{"compound": "tetragonal Pt2FeAl", "space_group": "P4/mmm", "method": "r²SCAN", "field gradient Vzz (Fe) [×10²¹ V/m²]": 5.55, "field gradient's asymmetry (Fe)": 0.00, "field gradient Vzz (Al) [×10²¹ V/m²]": -0.81, "field gradient's asymmetry (Al)": 0.00, "quadrupole coupling size (Al) [MHz]": 2.86, "highest NQR line (Al) [MHz]": 0.857}
{"compound": "FeRh8Pt2", "space_group": "C2/m", "method": "r²SCAN", "elastic constant (C46) [GPa]": -2.0}
{"compound": "orthorhombic IrPt2Zn4", "space_group": "Cmmm", "method": "r²SCAN", "states at the Fermi level per eV per atom of its element (Ir 5d)": 0.61, "states at the Fermi level per eV per atom of its element (Pt 5d)": 0.18, "states at the Fermi level per eV per atom of its element (Zn 3d)": 0.011}
{"compound": "triclinic Cs2CoNbS4", "space_group": "P-1", "method": "r2SCAN+rVV10", "electron effective mass [m_e]": 2.60}